First-principles data

Calculations on CsF6I [R-3m, rhombohedral] with MS2 yield a mean electron mass of 2.34 m_e.
Calculations on C8H10BrNO [P-1, triclinic] with DFT (LDA) yield a mean electron mass of 3.35 m_e.
Calculations on Na2Nb2Se3Te [P3m1, trigonal] with DFT (r2SCAN) yield a mean electron mass of 0.58 m_e.
Calculations on AgAlS2 [Pna21] (+3% uniaxial strain along [001], other dimensions held) with optB88-vdW yield a mean electron mass of 0.22 m_e.
Calculations on SiBiSe3 [R-3] with r2SCAN+D3(BJ) yield a mean electron mass of 0.19 m_e.
With DFT (r2SCAN), we obtain for SrCaSnPbTe4 [P2/m] (+3% uniaxial strain along [010], other dimensions held) a mean electron mass of 0.23 m_e.
Calculations on MoNb2O8 [Cmm2, orthorhombic] with DFT (r2SCAN) yield a mean electron mass of 1.53 m_e.
With mTASK, we obtain for Cs2HgSe2 [C2/m, monoclinic] a mean electron mass of 0.70 m_e.
Calculations on F5Sb [I4/m, tetragonal] with HSE06+D3 yield a mean electron mass of 0.87 m_e.
With DFT-PBEsol, we obtain for As2CdRb4 [R-3m, rhombohedral] (on the lattice of K4CdAs2) a mean electron mass of 0.24 m_e.
With DFT-PBEsol, we obtain for Mg2S2Se3Zn3 [Imm2, orthorhombic] (+1% biaxial strain in the (010) plane) a mean electron mass of 0.15 m_e.
Calculations on Ge2H6O2Se [Cmcm, orthorhombic] with r2SCAN+D3(BJ)-ATM (remark: doubtful) yield a mean electron mass of 0.88 m_e.
With DFT (LDA), we obtain for AgBr2Cl2Tl [Cm, monoclinic] a mean electron mass of 0.61 m_e.
Calculations on Cl3IIn2KTl [Pm, monoclinic] with DFT-PBEsol yield a mean electron mass of 0.65 m_e.
With HSE06+D3, we obtain for 3R-MoS2 [R3m] (remark: doubtful) a mean electron mass of 0.60 m_e. Experimentally, MoS2 (P63/mmc) has an electron mass of 0.85 m_e (approximate, electron-doped surface layer, density of order 1e13 cm-2, ARPES).
Calculations on chalcopyrite BCuS2 (-0.8% biaxial strain in the (100) plane) with DFT-PBEsol yield a mean electron mass of 0.44 m_e.
With AK13, we obtain for C30H18 [C2/c, monoclinic] (at 6 GPa) a mean electron mass of 1.06 m_e.
With LAK, we obtain for AlAs7Ga6InSb [Cm, monoclinic] a mean electron mass of 0.09 m_e.
With DFT (LDA), we obtain for BaLiSe3Y [P21/m, monoclinic] a mean electron mass of 0.42 m_e.
Calculations on AgC2N3 [Cmcm] (+2% uniaxial strain along [001], other dimensions held) with DFT (r2SCAN) yield a mean electron mass of 0.44 m_e.
Calculations on AlB2N3 [Cm, monoclinic] (at 4.5 GPa) with GLLB-SC yield a mean electron mass of 0.92 m_e.
Calculations on C4H12Si [Pnma] with DFT (LDA) yield a mean electron mass of 0.60 m_e.
With r2SCAN+D4, we obtain for C2N2S2Se [Pnma, orthorhombic] (at 1 GPa) a mean electron mass of 0.74 m_e.
Calculations on Al2BaO6Zr [R32, rhombohedral] with DFT (LDA) yield a mean electron mass of 1.69 m_e.
Calculations on Cs2SiZn [Cmcm, orthorhombic] (-1% biaxial strain in the (001) plane) with hybrid DFT (HSE06) yield a mean electron mass of 0.48 m_e.
With LAK, we obtain for Pb5S2SeTe2 [I4mm, tetragonal] a mean electron mass of 1.01 m_e.
With r2SCAN+rVV10, we obtain for Br2Cl4KSbZn [C2, monoclinic] (remark: doubtful) a mean electron mass of 1.09 m_e.
Calculations on Cl6Na2Pd [R-3, rhombohedral] with rev-vdW-DF2 yield a mean electron mass of 1.85 m_e.
With vdW-DF2, we obtain for S3Se2Zn5 [R3m, rhombohedral] (-2.25% uniaxial strain along [0001]) a mean electron mass of 0.12 m_e.
With r2SCAN+D3(BJ), we obtain for HfTi2SnS8 [P3m1] (at 1 GPa) a mean electron mass of 1.02 m_e.
Calculations on BaMnO8S2 [R-3, rhombohedral] with DFT (r2SCAN) (remark: doubtful) yield a mean electron mass of 8.66 m_e.
Calculations on BaCa3H4Mg4Sb4 [I4mm, tetragonal] with vdW-DF2 yield a mean electron mass of 0.34 m_e.